First-principles data

formula	space group	system	theory	result
LaCuOS	P4/nmm	(101) surface, ending in S over CuO	r2SCAN meta-GGA	change in distance of the outermost S atoms from the slab midplane on relaxation -0.16 angstrom
(10-1) Li2SeO4·H2O surface	P21	H-terminated, with H, a half layer of O and LiO beneath	r2SCAN meta-GGA	change in distance of the outermost H atoms from the slab midplane on relaxation -0.31 angstrom